First-principles data

Compound, System, Method, Remark, Reaction energy from separated reactants to separated products [eV], "Best-site reaction energy including product desorption, from separated reactants to separated products (best of the sites found) [eV]", "Energy of the adsorbed products relative to the separated reactants, before desorption [eV]", Desorption energy E_des (gaseous product) [eV]
α-cristobalite SiO2(101) with 4.9 single silanols per nm², "reaction O-Co(C5H5)* + H2O → O-Co(OH)* + CpH (co-reactant's ligand exchange; following O-H* + CoCp2 → O-Co(C5H5)* + CpH; the grafted Co is bonded to one O and one OH of the surface), 1.63 nm² cell", r2SCAN+rVV10, not checked against measurements; the reference surface isn't in its lowest form; the reference surface relaxed to a lower form, 0.93, 0.59, -0.13, 1.07